Computed values

Q: What does r2SCAN+rVV10 give for neutral antisite Pd on the Ni sublattice in Pd13Ni2 [P-1] (30-atom host supercell, Ni-rich regime) (remark: doubtful: it includes the strain energy of another functional's geometry)?
A: The formation energy is -0.08 eV.

Task: estimate the OFR2 result for a substitutional In impurity at the Ti site (next to 9 Pd and 5 Ti) in Ti3Pd5 [P4/mmm] (16.7% In-doped).
Answer: density of states within about 0.4 eV of the Fermi level 0.653 states/eV per atom

Task: estimate the r2SCAN result for Be substituting for Si in Mg2SiO4 [P-3m1] (1 in 6).
Answer: substitution energy 6.66 eV

Q: What does r2SCAN give for Sr6HfO8 [Fm-3m]?
A: The longitudinal speed of sound in a polycrystal is 5.728 km/s, the transverse speed of sound in a polycrystal is 3.353 km/s and the elastic Debye temperature is 427.2 K.

Task: estimate the HSE12s result for a CsYSnCl6(11-20) slab [P312] (7.2 Å thin film).
Answer: calculated band gap 4.93 eV

Task: estimate the OFR2 result for a Sr2PdO4(010) slab [Pbam] (14.6 Å thin film) (remark: doubtful: it includes the strain energy of another functional's geometry).
Answer: surface energy 1.61 J/m2

Task: estimate the r2SCAN+rVV10 result for the neutral H interstitial in La2Ir4AlSn3 [P-4m2] (calculated in a cell of 30 atoms).
Answer: density of states within about 0.4 eV of the Fermi level 0.535 states/eV per atom

Task: estimate the PBEsol result for Fe4Ir4Mn4Al3Ga [P-43m].
Answer: energy of mixing from FeIrMnGa and FeIrMnAl in the F-43m structure -1.312 meV/atom, shear modulus (Hill average) 74.66 GPa, Young's modulus (Hill average) 195.7 GPa, highest zone-centre vibration of the computed cell 355.0 cm⁻¹ and Poisson's ratio (Hill average) 0.311

Q: What does r2SCAN+rVV10 give for a neutral Se vacancy in Pd2SeS3 [Pc] (calculated in a cell of 24 atoms)?
A: The mean outward shift of the defect site's first shell of neighbours is -0.161 Å and the largest shift of a host atom is 0.471 Å.

Task: estimate the HSE06 result for a Pb2RuBiO6(001) slab [P21/c] (4.2 Å thin film) (remark: not the ground state).
Answer: calculated band gap 0.79 eV

Q: What does SG4 give for a ZnGaAsS(11-20) slab [R3m] (5.9 Å thin film) (remark: doubtful: it includes the strain energy of another functional's geometry)?
A: The surface energy is 0.57 J/m2.

Task: estimate the PBEsol+DMFT result for isoferroplatinum (FePt3) (remark: not the ground state).
Answer: largest lasting moment of a d shell in the paramagnet 2.892 μB and largest instantaneous moment of a d shell 3.038 μB